First-principles data

According to harmonic transition-state theory on optB88-vdW//rev-vdW-DF2, the reaction Al(CH3)3* → Al(CH3)2* + CH3* on Mo(321) precovered with 3.6 N(CH3)2 per nm² (1.11 nm² cell) (remark: the same calculation in rev-vdW-DF2 missed its lab check on clean surfaces' barriers; the layer rearranges into a higher form than its reference, and a lower one may exist; an adsorbed state may be short-lived; it may split as it lands; may be too fast, as any rise to the separated fragments isn't counted) has a log10(k_1/s⁻¹), forward step, T = 200 °C of 12.5, a log10(k_1/s⁻¹), forward step, T = 300 °C of 12.6 and a log10(k_1/s⁻¹), forward step, T = 400 °C of 12.7.
According to harmonic transition-state theory on optB88-vdW//rev-vdW-DF2, the reaction Ir(hfac)(CO)2* + H* → Ir(CO)2* + Hhfac* on Ir(100) (Hhfac: hexafluoroacetylacetone (enol), hfac: hexafluoroacetylacetonate) (remark: the same calculation in rev-vdW-DF2 missed its lab check on barriers; the saddle is only one stage's, and another may be higher; the barrier may be too low, as DFT didn't follow the whole path; DFT didn't follow the whole path) has a log10 of the site-normalized forward rate constant in s⁻¹ at unit coverages, 200 °C of 2.5, a log10 of the site-normalized forward rate constant in s⁻¹ at unit coverages, 300 °C of 4.4, a log10 of the site-normalized forward rate constant in s⁻¹ at unit coverages, 400 °C of 5.8 and a base-10 logarithm of the per-site reverse rate constant in s⁻¹ at 300 °C and unit coverages of 0.8.
At the harmonic transition-state theory on RPBE//rev-vdW-DF2 level, the reaction AlH(CH2CHCH2)* → Al(CH2CHCH2)* + H* on Al-terminated NiAl(100) shows a log10(k_1/s⁻¹), forward step, T = 200 °C of 11.1, a log10(k_1/s⁻¹), forward step, T = 300 °C of 11.6, a log10(k_1/s⁻¹), forward step, T = 400 °C of 11.9 and a base-10 logarithm of the per-site reverse rate constant in s⁻¹ at 300 °C and unit coverages of 9.9.
According to harmonic transition-state theory on r2SCAN+rVV10//rev-vdW-DF2, RhCl* + H* -> Rh* + HCl* on rhodium(100) (remark: the same calculation in rev-vdW-DF2 missed its lab check on barriers; freeing the products takes more than this barrier; no saddle, and the path may rise further; a reactant or product has no intact minimum) has a log10 of the site-normalized forward rate constant in s⁻¹ at unit coverages, 200 °C of -3.1, a log10 of the site-normalized forward rate constant in s⁻¹ at unit coverages, 300 °C of 0.0 and a log10 of the site-normalized forward rate constant in s⁻¹ at unit coverages, 400 °C of 2.2.
At the harmonic transition-state theory on r2SCAN+rVV10//rev-vdW-DF2 level, the dissociation of SiH3CH3* into SiH2CH3* and H* on the Si-terminated C54 TiSi2(111) surface precovered with 5.9 I atoms/nm² (1.36 nm² cell) (remark: the same calculation in rev-vdW-DF2 missed its lab check on clean surfaces' barriers; the layer has a lower arrangement that the search missed; the layer rearranges into a higher form than its reference, and a lower one may exist) shows a log10(k_1/s⁻¹), forward step, T = 200 °C of 3.8, a log10(k_1/s⁻¹), forward step, T = 300 °C of 5.0, a log10(k_1/s⁻¹), forward step, T = 400 °C of 5.9 and a log10 of the probability of reaction per impinging gas molecule at 300 °C, provided the layer does not block it of -7.7.
According to harmonic transition-state theory on optB88-vdW//rev-vdW-DF2, the reaction MoH2Cp2* → MoH2(cyclo[CCHCHCHCH])(Cp)* + H* on Mo/Si-terminated tetragonal MoSi2(110) (remark: the same calculation in rev-vdW-DF2 missed its lab check on barriers) has a log10(k_1/s⁻¹), forward step, T = 200 °C of 8.5, a log10(k_1/s⁻¹), forward step, T = 300 °C of 9.3, a log10(k_1/s⁻¹), forward step, T = 400 °C of 9.8 and a log₁₀ of the surface reaction probability per collision from the gas phase at 300 °C of 0.0.
At the harmonic transition-state theory on RPBE//rev-vdW-DF2 level, the reaction Ru(C2H5)Cp(CO)2* → Ru(C2H5)(CO)2* + (Cp)* on Ru(0001) precovered with 1.9 (Cp) per nm² (1.59 nm² cell) (remark: DFT didn't follow the whole path; may be too fast, as any rise to the separated fragments isn't counted; the reactant is unbound in this method, so this means little) shows a log10(k_1/s⁻¹), forward step, T = 200 °C of 0.3, a log10(k_1/s⁻¹), forward step, T = 300 °C of 2.5 and a log10(k_1/s⁻¹), forward step, T = 400 °C of 4.1.
At the harmonic transition-state theory on rev-vdW-DF2 level, the reaction HfHCpCl2* → HfCpCl2* + H* on Hf/N-terminated HfN(100) (remark: this method missed its lab check on barriers) shows a log10(k_1/s⁻¹), forward step, T = 200 °C of 3.1, a log10(k_1/s⁻¹), forward step, T = 300 °C of 4.9, a log10(k_1/s⁻¹), forward step, T = 400 °C of 6.2 and a base-10 logarithm of the per-site reverse rate constant in s⁻¹ at 300 °C and unit coverages of 10.3.
According to harmonic transition-state theory on RPBE//rev-vdW-DF2, the reaction Al(CH3CH(CH2)CH3)(N(CH3)2)* → Al(CH3CH(CH2)CH3)* + N(CH3)2* on Al-terminated D023-ZrAl3(110) has a log10(k_1/s⁻¹), forward step, T = 200 °C of 7.4, a log10(k_1/s⁻¹), forward step, T = 300 °C of 8.5, a log10(k_1/s⁻¹), forward step, T = 400 °C of 9.2 and a base-10 logarithm of the per-site reverse rate constant in s⁻¹ at 300 °C and unit coverages of 6.3.
At the harmonic transition-state theory on RPBE//rev-vdW-DF2 level, the reaction SiFCH3* → CH3* + SiF* on Ni/Si-terminated NiSi(010) (axes b < a < c) shows a log10(k_1/s⁻¹), forward step, T = 200 °C of 4.5, a log10(k_1/s⁻¹), forward step, T = 300 °C of 5.8, a log10(k_1/s⁻¹), forward step, T = 400 °C of 6.7 and a base-10 logarithm of the per-site reverse rate constant in s⁻¹ at 300 °C and unit coverages of 3.4.
At the harmonic transition-state theory on RPBE//rev-vdW-DF2 level, the reaction AlH(CH3)2* → Al(CH3)2* + H* on Al/Sc-terminated Al3Sc(111) precovered with 2.5 Me-amd per nm² (2.03 nm² cell, Me-amd: N,N'-dimethylacetamidinate) (remark: the reactant is unbound in this method, so this means little) shows a log10(k_1/s⁻¹), forward step, T = 200 °C of 12.5, a log10(k_1/s⁻¹), forward step, T = 300 °C of 12.6 and a log10(k_1/s⁻¹), forward step, T = 400 °C of 12.7.
According to harmonic transition-state theory on RPBE//rev-vdW-DF2, CH* → C* + H* on Si/Ti-terminated Ti5Si3(0001) (remark: the program warned about an electronic state) has a log10(k_1/s⁻¹), forward step, T = 200 °C of 2.5, a log10(k_1/s⁻¹), forward step, T = 300 °C of 4.3 and a log10(k_1/s⁻¹), forward step, T = 400 °C of 5.5.